First-principles data

CH2C(CH)O* dissociation to CHC(CH)O* + H* on the RuAl(110) surface exposing both Al and Ru | harmonic transition-state theory on rev-vdW-DF2 (remark: this method missed its lab check on barriers) | log10 of the forward rate constant in s⁻¹ at 200 °C 3.1 | log10 of the forward rate constant in s⁻¹ at 300 °C 4.8 | log10 of the forward rate constant in s⁻¹ at 400 °C 6.0 | log₁₀(k_−1/s⁻¹), reverse step, per site with θ = 1 for each reacting adsorbate, T = 300 °C 6.1
the reaction Ru(chd)(CO)3* → Ru(cyclo[CH2CHCHCHCHCH])(CO)3* + H* on Ru(10-15) precovered with 5.9 CO per nm², 1.69 nm² cell, chd: 1,3-cyclohexadiene | harmonic transition-state theory on optB88-vdW//rev-vdW-DF2 (remark: the same calculation in rev-vdW-DF2 missed its lab check on clean surfaces' barriers; the barrier may be far too high, as the path may not begin at the reactant's lowest pose) | log10 of the forward rate constant in s⁻¹ at 200 °C -2.2 | log10 of the forward rate constant in s⁻¹ at 300 °C 0.5 | log10 of the forward rate constant in s⁻¹ at 400 °C 2.5
dissociation step Mo(PF3)3(ad) → Mo(PF3)2(ad) + PF3(ad) on β-Mo2N(001) with mixed Mo/N termination | harmonic transition-state theory on RPBE//rev-vdW-DF2 (remark: an earlier saddle may be higher; further bonds break past the saddle) | log10 of the forward rate constant in s⁻¹ at 200 °C 5.1 | log10 of the forward rate constant in s⁻¹ at 300 °C 6.4 | log10 of the forward rate constant in s⁻¹ at 400 °C 7.3 | log₁₀(k_−1/s⁻¹), reverse step, per site with θ = 1 for each reacting adsorbate, T = 300 °C 12.3
CH3CH(CH2)NC(CH2)NCH(CH3)CH3* → CH3CH(CH3)NC(CH2)NCH(CH2)CH2* + H* on the Ni/Si-terminated NiSi(010) surface (lattice parameters b < a < c) | harmonic transition-state theory on r2SCAN+rVV10//rev-vdW-DF2 (remark: the same calculation in rev-vdW-DF2 missed its lab check on barriers; the surface itself rearranges) | log10 of the forward rate constant in s⁻¹ at 200 °C 3.0 | log10 of the forward rate constant in s⁻¹ at 300 °C 4.7 | log10 of the forward rate constant in s⁻¹ at 400 °C 5.9
splitting of chemisorbed PH3 into adsorbed PH2 and a hydrogen adatom on Al-terminated Ni2Al3(10-11) | harmonic transition-state theory on RPBE//rev-vdW-DF2 | log10 of the forward rate constant in s⁻¹ at 200 °C 9.1 | log10 of the forward rate constant in s⁻¹ at 300 °C 9.6 | log10 of the forward rate constant in s⁻¹ at 400 °C 10.0 | log₁₀(k_−1/s⁻¹), reverse step, per site with θ = 1 for each reacting adsorbate, T = 300 °C 0.4 | log10 of the reactive sticking coefficient at 300 °C -2.9
CH3CHCH3* dissociation to CH3CHCH2* + H* on the Ti5Si3(0001) surface exposing both Si and Ti | harmonic transition-state theory on rev-vdW-DF2 (remark: this method missed its lab check on barriers; the program warned about an electronic state; the barrier may be too low, as DFT didn't follow the whole path) | log10 of the forward rate constant in s⁻¹ at 200 °C 5.5 | log10 of the forward rate constant in s⁻¹ at 300 °C 6.8 | log10 of the forward rate constant in s⁻¹ at 400 °C 7.7 | log₁₀(k_−1/s⁻¹), reverse step, per site with θ = 1 for each reacting adsorbate, T = 300 °C -1.6
splitting of chemisorbed CHCHCH into adsorbed CHCHC and a hydrogen adatom on Si-terminated Mo5Si3(110) | harmonic transition-state theory on optB88-vdW//rev-vdW-DF2 (remark: the same calculation in rev-vdW-DF2 missed its lab check on barriers; the barrier may be too low, as DFT didn't follow the whole path; the barrier may be far too high, as the path may not begin at the reactant's lowest pose) | log10 of the forward rate constant in s⁻¹ at 200 °C 2.4 | log10 of the forward rate constant in s⁻¹ at 300 °C 4.3 | log10 of the forward rate constant in s⁻¹ at 400 °C 5.7 | log₁₀(k_−1/s⁻¹), reverse step, per site with θ = 1 for each reacting adsorbate, T = 300 °C 5.1
the reaction CO2* → CO* + O* on Hf/N-terminated HfN(100) | harmonic transition-state theory on rev-vdW-DF2 (remark: this method missed its lab check on barriers) | log10 of the forward rate constant in s⁻¹ at 200 °C 9.9 | log10 of the forward rate constant in s⁻¹ at 300 °C 10.6 | log10 of the forward rate constant in s⁻¹ at 400 °C 11.1 | log₁₀(k_−1/s⁻¹), reverse step, per site with θ = 1 for each reacting adsorbate, T = 300 °C 10.1 | log10 of the reactive sticking coefficient at 300 °C 0.0
decomposition of surface-bound HCOOH to surface-bound CHOH and O on Ir(211) with 1.8 coadsorbed CH2CHCH2 per nm², 1.09 nm² cell | harmonic transition-state theory on r2SCAN+rVV10//rev-vdW-DF2 (remark: the same calculation in rev-vdW-DF2 missed its lab check on clean surfaces' barriers) | log10 of the forward rate constant in s⁻¹ at 200 °C 4.3 | log10 of the forward rate constant in s⁻¹ at 300 °C 5.7 | log10 of the forward rate constant in s⁻¹ at 400 °C 6.7 | log₁₀(k_−1/s⁻¹), reverse step, per site with θ = 1 for each reacting adsorbate, T = 300 °C 1.0
the reaction cyclo[CCHCHCHCH]* → CHCHCHCHC* on Pt(111) | harmonic transition-state theory on rev-vdW-DF2 (remark: this method missed its lab check on barriers) | log10 of the forward rate constant in s⁻¹ at 200 °C 0.5 | log10 of the forward rate constant in s⁻¹ at 300 °C 2.8 | log10 of the forward rate constant in s⁻¹ at 400 °C 4.4 | log10 of the reverse rate coefficient in s⁻¹ at 300 °C -1.8
the reaction Mo(CH2CHCH2)Cp(CO)2* → Mo(CH2CCH2)Cp(CO)2* + H* on Mo(321) | harmonic transition-state theory on RPBE//rev-vdW-DF2 (remark: an adsorbate's ring lies on the surface, and has nearly left its metal; the barrier may be too low, as DFT didn't follow the whole path; the barrier may be far too high, as the path may not begin at the reactant's lowest pose) | log10 of the forward rate constant in s⁻¹ at 200 °C 12.5 | log10 of the forward rate constant in s⁻¹ at 300 °C 12.6 | log10 of the forward rate constant in s⁻¹ at 400 °C 12.7
the reaction C2H2* → CHC* + H* on Al/Rh-terminated RhAl(110) precovered with 15.8 Al per nm², 1.01 nm² cell | harmonic transition-state theory on RPBE//rev-vdW-DF2 (remark: the surface itself rearranges) | log10 of the forward rate constant in s⁻¹ at 200 °C -2.5 | log10 of the forward rate constant in s⁻¹ at 300 °C 0.2 | log10 of the forward rate constant in s⁻¹ at 400 °C 2.2 | log10 of the reactive sticking coefficient at 300 °C -7.4